Computed values

* Sr2In2Al in C2/m: PBEsol density of states within about 0.2 eV of the Fermi energy 0.501 states/eV per atom, Hill shear modulus 24.08 GPa, E_Hill 59.55 GPa, Poisson's ratio from the Hill-averaged bulk and shear moduli 0.237, speed of sound (longitudinal, polycrystalline) 3.806 km/s, aggregate shear-wave velocity VS 2.236 km/s